First-principles data

| Crystal | Symmetry | System | Theory | Remark | Substitution energy [eV] |
|---|---|---|---|---|---|
| CrB-type TaB | - | titanium-on-tantalum substitution (Ti_Ta), on 1 of 14 sublattice sites | r2SCAN | - | -0.39 |
| cubic BAs | - | chlorine-on-arsenic substitution (Cl_As), on 1 of 27 sublattice sites | HSE06 | doubtful: it includes the strain energy of another functional's geometry | 5.01 |
| LuO2 | C2/m | Ti substituting for Lu, 1 in 8 | SCAN+rVV10 | doubtful: it includes the strain energy of another functional's geometry | 2.19 |
| La2Ni3AlGe4 | C222, no. 21 | arsenic-on-germanium substitution (As_Ge) (site 1 of 3), on 1 of 12 sublattice sites | r2SCAN | - | -0.36 |
| ZrGeO4 | C2/c | Si substituting for Ge, 1 in 4 | MACE-MPA-0 (machine-learned potential) | - | -3.00 |
| WMo9Ge6 | C2, no. 5 | niobium-on-molybdenum substitution (Nb_Mo) (6-fold site), on 1 of 18 sublattice sites | r2SCAN+rVV10+SOC | doubtful: it includes the strain energy of another functional's geometry | -0.43 |
| TaIrSi | F-43m, no. 216 | osmium-on-iridium substitution (Os_Ir), on 1 of 16 sublattice sites | PET-MAD-S 1.6 (machine-learned potential) | - | 0.72 |
| SrSc2O4 | Cmcm, no. 63 | bismuth-on-scandium substitution (Bi_Sc), on 1 of 12 sublattice sites | optB88-vdW | - | 7.04 |
| Ba2ZrSnO6 | Fm-3m, no. 225 | selenium-on-oxygen substitution (Se_O), on 1 of 24 sublattice sites | r2SCAN+D3(BJ) | - | 5.62 |
| Nb2MoVS8 | P-6m2, no. 187 | phosphorus-on-sulfur substitution (P_S) (site 2 of 4), on 1 of 24 sublattice sites | HSE06+D3(BJ) | - | 2.01 |
| B1 MgSe | - | manganese-on-magnesium substitution (Mn_Mg), on 1 of 27 sublattice sites | PET-OMat-S (machine-learned potential) | - | 1.73 |
| AuNiSb | F-43m | Pt substituting for Au, 1 in 8 | rev-vdW-DF2 | doubtful: it includes the strain energy of another functional's geometry | -0.19 |